HSE gives a complex of a substitutional lithium impurity at the gallium site and a substitutional manganese impurity at the gallium site in wurtzite gallium nitride (space group P6_3mc) (defect charge -2, total spin 2, approximate point group Cs) a total net spin on gallium atoms of 0.11 electrons, a total net spin on lithium atoms of 0.00 electrons, a total net spin on manganese atoms of 3.88 electrons and a total net spin on nitrogen atoms of 0.02 electrons.